Calculated properties

## Sr4CoNbO8 (Cmmm)
r²SCAN+U results
vibrational free energy (50 K): 59 meV/atom
vibrational free energy (100 K): 57 meV/atom
vibrational free energy (200 K): 47 meV/atom
vibrational free energy (298 K): 28 meV/atom
vibrational free energy (600 K): -66 meV/atom
vibrational free energy (1000 K): -248 meV/atom

## calcium copper oxide (Ca₂Cu₃O₅) (Cmmm, no. 65)
r²SCAN results
vibrational free energy (50 K): 55 meV/atom
vibrational free energy (100 K): 54 meV/atom
vibrational free energy (200 K): 43 meV/atom
vibrational free energy (298 K): 25 meV/atom
vibrational free energy (600 K): -71 meV/atom
vibrational free energy (1000 K): -255 meV/atom

## yttrium palladium sulfide (YPd₃S₄) (Pm3̄n, no. 223)
r²SCAN results
vibrational free energy (50 K): 36 meV/atom
vibrational free energy (100 K): 32 meV/atom
vibrational free energy (200 K): 14 meV/atom
vibrational free energy (298 K): -14 meV/atom
vibrational free energy (600 K): -142 meV/atom
vibrational free energy (1000 K): -371 meV/atom

## sodium thallium molybdenum fluoride (NaTl₂MoF₆) (Fm3̄m, no. 225)
r²SCAN+U results
vibrational free energy (50 K): 34 meV/atom
vibrational free energy (100 K): 28 meV/atom
vibrational free energy (200 K): 4 meV/atom
vibrational free energy (298 K): -30 meV/atom
vibrational free energy (600 K): -176 meV/atom
vibrational free energy (1000 K): -427 meV/atom

## cesium thallium iodide (CsTlI₄) (P2₁/c, no. 14)
r²SCAN+rVV10 results
vibrational free energy (50 K): 7 meV/atom
vibrational free energy (100 K): -7 meV/atom
vibrational free energy (200 K): -52 meV/atom
vibrational free energy (298 K): -110 meV/atom
vibrational free energy (600 K): -330 meV/atom
vibrational free energy (1000 K): -682 meV/atom

## B₂MgO₆Pt (R3̄, no. 148)
r²SCAN results
vibrational free energy (50 K): 106 meV/atom
vibrational free energy (100 K): 105 meV/atom
vibrational free energy (200 K): 100 meV/atom
vibrational free energy (298 K): 90 meV/atom
vibrational free energy (600 K): 31 meV/atom
vibrational free energy (1000 K): -97 meV/atom

## magnesium cadmium telluride (MgCd₄Te₅) (R3m, no. 160)
r²SCAN+rVV10 results
vibrational free energy (50 K): 19 meV/atom
vibrational free energy (100 K): 10 meV/atom
vibrational free energy (200 K): -20 meV/atom
vibrational free energy (298 K): -63 meV/atom
vibrational free energy (600 K): -237 meV/atom
vibrational free energy (1000 K): -527 meV/atom

## Ba₃Cs₂Cu₂S₁₀Sb₂ (C2/m, no. 12)
r²SCAN+rVV10 results
vibrational free energy (50 K): 28 meV/atom
vibrational free energy (100 K): 22 meV/atom
vibrational free energy (200 K): -2 meV/atom
vibrational free energy (298 K): -37 meV/atom
vibrational free energy (600 K): -187 meV/atom
vibrational free energy (1000 K): -445 meV/atom

## dolomite-type barium titanium borate
r²SCAN results
vibrational free energy (50 K): 94 meV/atom
vibrational free energy (100 K): 92 meV/atom
vibrational free energy (200 K): 83 meV/atom
vibrational free energy (298 K): 68 meV/atom
vibrational free energy (600 K): -11 meV/atom
vibrational free energy (1000 K): -165 meV/atom

## Cl₈H₂KV (P1̄, no. 2)
r²SCAN+rVV10 results
vibrational free energy (50 K): 58 meV/atom
vibrational free energy (100 K): 52 meV/atom
vibrational free energy (200 K): 31 meV/atom
vibrational free energy (298 K): 0.0 meV/atom
vibrational free energy (600 K): -135 meV/atom
vibrational free energy (1000 K): -369 meV/atom

## CrPS₃Se (C2/m, no. 12)
r²SCAN+rVV10 results
vibrational free energy (50 K): 48 meV/atom
vibrational free energy (100 K): 45 meV/atom
vibrational free energy (200 K): 32 meV/atom
vibrational free energy (298 K): 9 meV/atom
vibrational free energy (600 K): -100 meV/atom
vibrational free energy (1000 K): -302 meV/atom

## zirconium dioxide (ZrO₂) (Pnma, no. 62)
r²SCAN results
vibrational free energy (50 K): 71 meV/atom
vibrational free energy (100 K): 70 meV/atom
vibrational free energy (200 K): 64 meV/atom
vibrational free energy (298 K): 50 meV/atom
vibrational free energy (600 K): -26 meV/atom
vibrational free energy (1000 K): -183 meV/atom

## half-Heusler MgCuBi (F-43m)
r²SCAN results
vibrational free energy (50 K): 24 meV/atom
vibrational free energy (100 K): 19 meV/atom
vibrational free energy (200 K): -5 meV/atom
vibrational free energy (298 K): -40 meV/atom
vibrational free energy (600 K): -191 meV/atom
vibrational free energy (1000 K): -451 meV/atom

## gadolinium chromate(V) (GdCrO₄) (I4₁22, no. 98)
r²SCAN+U results
vibrational free energy (50 K): 68 meV/atom
vibrational free energy (100 K): 66 meV/atom
vibrational free energy (200 K): 56 meV/atom
vibrational free energy (298 K): 38 meV/atom
vibrational free energy (600 K): -53 meV/atom
vibrational free energy (1000 K): -228 meV/atom

## thorium rhodium silicide (ThRh₂Si₂) (I4/mmm, no. 139)
r²SCAN results
vibrational free energy (50 K): 39 meV/atom
vibrational free energy (100 K): 36 meV/atom
vibrational free energy (200 K): 20 meV/atom
vibrational free energy (298 K): -5 meV/atom
vibrational free energy (600 K): -125 meV/atom
vibrational free energy (1000 K): -342 meV/atom

## nickel tin fluoride (NiSn₂F₆) (P3̄, no. 147)
r²SCAN+U+rVV10 results
vibrational free energy (50 K): 39 meV/atom
vibrational free energy (100 K): 36 meV/atom
vibrational free energy (200 K): 19 meV/atom
vibrational free energy (298 K): -8 meV/atom
vibrational free energy (600 K): -130 meV/atom
vibrational free energy (1000 K): -352 meV/atom